r2SCAN meta-GGA gives the (111) surface of PdPtHg2 (space group I4/mmm) a WF of 4.68 eV.
r²SCAN+rVV10 gives a (100)-oriented surface of Ta5AlSb2 (space group I4/mcm) a WF of 4.27 eV.
r2SCAN meta-GGA predicts that a (11-20)-oriented surface of TbFe6Sn4 (space group R-3m) has a WF of 4.05 eV.
r²SCAN+rVV10 gives a (010)-oriented surface of PtAg2H2 (space group Cmcm) a WF of 4.68 eV.
r2SCAN meta-GGA predicts that a (10-12)-oriented surface of ScTaB4 (space group P6/mmm) has a WF of 4.11 eV.
r2SCAN meta-GGA gives a (211)-oriented surface of SmNiB4 (space group Pbam) (treated as non-magnetic) a WF of 3.66 eV.
r²SCAN+rVV10 predicts that a (011)-oriented surface of ThCu5Sn (space group Pnma) has a WF of 4.05 eV.
r2SCAN meta-GGA gives a (10-17)-oriented surface of Ca2Rh3Sb (space group R-3m) a WF of 3.34 eV.
r2SCAN meta-GGA gives the (11-20) surface of AgZn3 (space group P63/mmc) a WF of 4.33 eV.
r²SCAN+rVV10 gives a (010)-oriented surface of W5Mo (space group Cmmm) a WF of 4.89 eV.
r2SCAN meta-GGA predicts that a (10-12)-oriented surface of SrBeSi (space group P63/mmc) has a WF of 3.20 eV.
r²SCAN+rVV10 gives the (11-20) surface of In2BiAs2 (space group P-6m2) a WF of 4.13 eV.